{"formula": "β-chromium phosphate", "sg": "Cmcm", "case": "double counting: following, kelvin: 600", "xc": "PBEsol+DMFT at 600 K, paramagnetic", "E_g (DMFT, paramagnetic) [eV]": 2.8, "largest long-lived local moment of the paramagnet along a single axis from dynamical mean-field theory [μB]": 3.0, "maximum root-mean-square z component of the instantaneous local moment in DMFT [μB]": 3.08}
{"formula": "Na2CoS2", "sg": "Ibam", "case": "double counting: following, kelvin: 600", "xc": "PBEsol+DMFT at 600 K, paramagnetic", "E_g (DMFT, paramagnetic) [eV]": 2.1, "largest long-lived local moment of the paramagnet along a single axis from dynamical mean-field theory [μB]": 2.7, "maximum root-mean-square z component of the instantaneous local moment in DMFT [μB]": 2.79}